First-principles data

- Mn<sub>3</sub>Se<sub>4</sub>Te<sub>2</sub> (P3m1, trigonal), neutral V<sub>Mn</sub> defect (site 2 of 3), periodic cell with 36 atoms: HISS (remark: doubtful: the k-mesh, or the interpolation on it, may be too coarse) M<sub>tot</sub> per cell 29.83 μ_B
- chalcopyrite ZnGeAs<sub>2</sub> (I-42d, tetragonal), Ta<sub>Ge</sub> defect, 10% Ta doping: r²SCAN+D3(BJ)-ATM M<sub>tot</sub> per cell 1 μ_B, maximum spin magnetic moment on a single atom 0.521 μ_B
- CuF3 (P6322), neutral Cu vacancy, 24-atom cell: GGA-PBEsol (remark: doubtful: the cells may be in different spin or electronic states, so their differences needn't come from the stated change) M<sub>tot</sub> per cell 1 μ_B
- Cs<sub>2</sub>NaCoF<sub>6</sub> (R-3m, rhombohedral), Sr<sub>Na</sub> defect, 1 out of 4: GGA-PBEsol M<sub>tot</sub> per cell 15 μ_B, maximum spin magnetic moment on a single atom 3.049 μ_B
- Cs<sub>2</sub>PbCl<sub>2</sub>At<sub>2</sub> (I4/mmm, tetragonal), neutral V<sub>Cs</sub> defect, periodic cell with 35 atoms: LDA (remark: doubtful) M<sub>tot</sub> per cell 0.000 μ_B, maximum spin magnetic moment on a single atom 0.000 μ_B
- Ni<sub>2</sub>SiO<sub>4</sub> (Fd-3m, cubic), C<sub>Si</sub> defect, 1 out of 4: optPBE-vdW M<sub>tot</sub> per cell 16 μ_B, maximum spin magnetic moment on a single atom 1.558 μ_B
- ordered In<sub>0.875</sub>Al<sub>0.125</sub>P<sub>0.875</sub>As<sub>0.125</sub> (Pm, monoclinic), neutral V<sub>In</sub> defect (site 4 of 7), periodic cell with 32 atoms: LDA (remark: doubtful) M<sub>tot</sub> per cell 0.001 μ_B, maximum spin magnetic moment on a single atom 0.000 μ_B
- PdSnSe<sub>3</sub> (C2/m, monoclinic), neutral V<sub>Sn</sub> defect, periodic cell with 30 atoms: TASK (remark: doubtful) M<sub>tot</sub> per cell 2 μ_B
- CdInAlSe4 (I-4), Cl substituting for Se, 1 in 20: GAM (remark: doubtful: the moment doesn't fit the electron count, so bands are partly filled on this k-mesh) M<sub>tot</sub> per cell 0.749 μ_B, maximum spin magnetic moment on a single atom 0.232 μ_B
- chalcopyrite ZnGeP2 (I-42d), Rh substituting for Ge, 1 in 10: r²SCAN M<sub>tot</sub> per cell 0.996 μ_B, maximum spin magnetic moment on a single atom 0.339 μ_B
- La2Ti2SiO9 (C2/m), In substituting for Ti (site 1 of 2), 1 in 4: r²SCAN (remark: doubtful) M<sub>tot</sub> per cell 1 μ_B
- Ga8P3As5 (P2), neutral Ga-on-As antisite (site 2 of 3), 32-atom cell: GGA-PBEsol (remark: doubtful: the moment doesn't fit the electron count, so bands are partly filled on this k-mesh) M<sub>tot</sub> per cell 0.885 μ_B, maximum spin magnetic moment on a single atom 0.101 μ_B
- SnGe2Si5 (P-42m), Bi substituting for Sn, 1 in 4: r²SCAN (remark: doubtful: two programs disagree under PBEsol) M<sub>tot</sub> per cell 0.406 μ_B
- In<sub>7</sub>P<sub>2</sub>Sb<sub>5</sub> (Cm, monoclinic), neutral In<sub>Sb</sub> defect (site 4 of 5), periodic cell with 42 atoms: r²SCAN+D3(BJ) (remark: doubtful: the moment doesn't fit the electron count, so bands are partly filled on this k-mesh) M<sub>tot</sub> per cell 0.882 μ_B, maximum spin magnetic moment on a single atom 0.084 μ_B
- ordered MgGa<sub>1.5</sub>Al<sub>0.5</sub>O<sub>4</sub> (C2/m, monoclinic), neutral V<sub>Ga</sub> defect (6-fold site), periodic cell with 28 atoms: revTPSS M<sub>tot</sub> per cell 3 μ_B, maximum spin magnetic moment on a single atom 0.493 μ_B
- spinel Ni<sub>2</sub>GeO<sub>4</sub>, Be<sub>Ni</sub> defect, 1 out of 8: r²SCAN+rVV10 M<sub>tot</sub> per cell 14 μ_B, maximum spin magnetic moment on a single atom 1.672 μ_B